Calculated properties

Task: estimate the scalar-relativistic ωB97M-V result for a pair of neutral Lu and Ta atoms in vacuum (zero of energy at infinitely separated atoms, lowest electronic state obtained) (remark: not checked against measurements; lacks spin-orbit coupling, which matters here).
Answer: pair interaction energy at an interatomic distance of 1.1 Å 155.1 eV, pair interaction energy at an interatomic distance of 1.2 Å 96.14 eV, pair interaction energy at an interatomic distance of 1.3 Å 60.52 eV, pair interaction energy at an interatomic distance of 1.4 Å 37.80 eV, pair interaction energy at an interatomic distance of 1.5 Å 23.24 eV and pair interaction energy at an interatomic distance of 1.6 Å 14.08 eV

Q: What does scalar-relativistic ωB97M-V give for an isolated pair of neutral Lu and Pb atoms (lowest electronic state found, relative to the separate atoms) (remark: not checked against measurements)?
A: The pair interaction energy at an interatomic distance of 0.45 Å is 7709.9 eV, the pair interaction energy at an interatomic distance of 0.5 Å is 5405.6 eV, the pair interaction energy at an interatomic distance of 0.6 Å is 2761.1 eV, the pair interaction energy at an interatomic distance of 0.7 Å is 1527.2 eV, the pair interaction energy at an interatomic distance of 0.8 Å is 884.3 eV and the pair interaction energy at an interatomic distance of 0.9 Å is 531.2 eV.

Task: estimate the scalar-relativistic CCSD(T) result for an isolated pair of neutral Hf and Tl atoms (lowest electronic state found, relative to the separate atoms) (remark: not checked against measurements; lacks spin-orbit coupling, which matters here).
Answer: pair interaction energy at an interatomic distance of 2.2 Å 1.217 eV, pair interaction energy at an interatomic distance of 2.4 Å -0.313 eV and pair interaction energy at an interatomic distance of 2.6 Å -1.095 eV